lone lead atom on a free-standing one-layer InSe membrane with one missing Se atom in the top face (adsorbed state for incidence from below) was studied in r2SCAN+rVV10, where its site-projected moment of Pb (Hirshfeld scheme) equals 0.00 μ_B and its total magnetisation equals 0.0 μ_B. Mo((CH3)3CN)2Cl2 adsorbed on Mo(110) precovered with 9.1 NH per nm² (1.75 nm² surface supercell) was studied in rev-vdW-DF2 (remark: the layer rearranges into a higher form than its reference, and a lower one may exist; the layer has a lower arrangement that the search missed), where its shortest bond between an Mo atom of the adsorbate and an Mo atom of the surface equals 2.55 Å, its smallest bond length between N of the adsorbate and Mo of the surface equals 2.04 Å, its smallest bond length between Cl of the adsorbate and Mo of the surface equals 2.52 Å, its d_max(C-C) within the adsorbate equals 1.54 Å, its length of the Mo–N bond in the adsorbed state equals 1.94 Å and its length of the C–N bond in the adsorbed state equals 1.49 Å.